First-principles data

Q: What does PET-OMat-S (machine-learned potential) give for Ir₃Zn₄ in R3̄m (remark: without LO-TO splitting)?
A: The highest-frequency Γ mode without LO–TO splitting is 236 cm^-1.

Task: estimate the MACE-MPA-0+D3(BJ) (machine-learned potential) result for Ca2BiTaO6 in Amm2 (remark: without LO-TO splitting).
Answer: highest-frequency Γ mode without LO–TO splitting 854 cm^-1

Q: What does HSE06 give for TaAg2Al2Ge in I4/mmm (remark: without LO-TO splitting)?
A: The highest-frequency Γ mode without LO–TO splitting is 272 cm^-1.

Task: estimate the PBEsol result for Pd₁₂In₃Sn in P4/mmm (remark: without LO-TO splitting).
Answer: highest-frequency Γ mode without LO–TO splitting 206 cm^-1

Task: estimate the r2SCAN result for Sc₄FeZn₃ in P4/mmm (remark: without LO-TO splitting).
Answer: highest-frequency Γ mode without LO–TO splitting 300 cm^-1

Q: What does PET-MAD-S 1.6 (machine-learned potential) give for SbGa₄NAs₄ in R3m (remark: without LO-TO splitting)?
A: The highest-frequency Γ mode without LO–TO splitting is 488 cm^-1.

Q: What does MACE-MPA-0 (machine-learned potential) give for HfPbSi₂O₈ in P3 (remark: without LO-TO splitting)?
A: The highest-frequency Γ mode without LO–TO splitting is 1011 cm^-1.

Task: estimate the MACE-MPA-0+D3(BJ) (machine-learned potential) result for YAgSeTe in R-3m (remark: without LO-TO splitting).
Answer: highest-frequency Γ mode without LO–TO splitting 196 cm^-1

Q: What does PBEsol give for Ta₅WCo₆ in Immm (remark: without LO-TO splitting)?
A: The highest-frequency Γ mode without LO–TO splitting is 277 cm^-1.

Q: What does HSE06 give for CrRh₂ in I4/mmm (remark: without LO-TO splitting)?
A: The highest-frequency Γ mode without LO–TO splitting is 301 cm^-1.

Q: What does PET-OMat-S (machine-learned potential) give for Al7P2BiSb4 in R3m (remark: without LO-TO splitting)?
A: The highest-frequency Γ mode without LO–TO splitting is 417 cm^-1.

Q: What does PET-MAD-S 1.6 (machine-learned potential) give for Cu₂In₃Sb₂ in C2/m (remark: without LO-TO splitting)?
A: The highest-frequency Γ mode without LO–TO splitting is 165 cm^-1.

Task: estimate the MACE-MPA-0 (machine-learned potential) result for MnCo₃Pd in Imm2 (remark: without LO-TO splitting).
Answer: highest-frequency Γ mode without LO–TO splitting 191 cm^-1

Task: estimate the PET-OMat-S (machine-learned potential) result for Al₇P₂As₃Sb₂ in R3m (remark: without LO-TO splitting).
Answer: highest-frequency Γ mode without LO–TO splitting 421 cm^-1

Q: What does PBEsol give for MnFe₅Ni₆ in Cmmm (remark: without LO-TO splitting)?
A: The highest-frequency Γ mode without LO–TO splitting is 304 cm^-1.

Q: What does PET-OMAD-S (machine-learned potential) give for Ag5Zn4Al in P4/mmm (remark: without LO-TO splitting)?
A: The highest-frequency Γ mode without LO–TO splitting is 238 cm^-1.